First-principles data

Calculations on tetragonal Mg8Sr3Er (P-4m2, #115) with PBEsol (remark: doubtful: the run may have ended in a false, metastable or unconverged electronic or spin state) yield a density of states within about 0.4 eV of the Fermi level of 1.228 states/eV per atom, a spin polarisation near the Fermi level of -39.13 %, a largest spin moment on one atom of 2.392 μB and an energy of mixing from Mg2Sr and Mg2Er in the Fd-3m structure of 14.50 meV/atom. Calculations on rhombohedral Ta2CoNi3 (R-3m, #166) with r2SCAN yield a density of states within about 0.4 eV of the Fermi level of 1.119 states/eV per atom and a highest zone-centre vibration of the computed cell of 404.6 cm⁻¹. Calculations on monoclinic Sc6AlGaSi4 (C2/m, #12) (+1.6% biaxial strain in the (001) plane, other dimensions held) with HSE06 yield a density of states within about 0.4 eV of the Fermi level of 0.416 states/eV per atom, an energy relative to the unstrained cell of 7.576 meV/atom and a mean in-plane stress, positive in tension of 3.894 GPa. Calculations on tetragonal Sc2PdAu3 (P4mm, #99) with HISS yield a density of states within about 0.4 eV of the Fermi level of 0.357 states/eV per atom. Calculations on PtPdTe3S (Cm) with rVV10 yield a density of states within about 0.4 eV of the Fermi level of 0.479 states/eV per atom and a highest zone-centre vibration of the computed cell of 227.7 cm⁻¹. Calculations on monoclinic Ca4Zn2Ni3Ru (Cm, #8) with LDA yield a density of states within about 0.4 eV of the Fermi level of 0.632 states/eV per atom. Calculations on tetragonal CaCuAs (P4/nmm, #129) with PBEsol yield a density of states within about 0.4 eV of the Fermi level of 0.133 states/eV per atom. Calculations on cubic GeP2 (Pa-3, #205) with rev-vdW-DF2 yield a density of states within about 0.4 eV of the Fermi level of 0.295 states/eV per atom.